Computed values

1. methylated amorphous SiO2 as a model for SiOCH, with 2.8 Si–CH3 nm⁻² and 1.4 OH nm⁻², reaction [C2H3O2]* + Ru(dmbd)(CO)3 → [C2H3O2]Ru(dmbd)(CO)2* + CO (Ru(dmbd)(CO)3 = tricarbonyl(2,3-dimethylbutadiene)ruthenium) at a full inhibitor layer of acetic acid (bound by AcOH + OH* → C2H3O2* + H2O; 0.7 per nm²), surface cell area 1.45 nm²: optB88-vdW//r²SCAN+rVV10 (remark: not checked against measurements; from a constrained structure, not a true saddle; one patch of a glass that a learned potential made; the slab may have a lower form) transition-state level, with the zero of energy at the separated reactants 1.02 eV, transition-state energy relative to the adsorbed state 1.86 eV